Within r2SCAN+rVV10, a free-standing (110) slab of tetragonal (P42/nmc) HfO$_2$ with 8 cation layers (indices in the a, b, c = 3.6, 3.6, 5.2 Å setting, adsorbate-free) (remark: not checked against measurements; it may have no barrier to the lower form; only metastable; the k-mesh can miss a band edge) is found to have an electron affinity from the bulk CBM, averaged over both surfaces of 3.04 eV.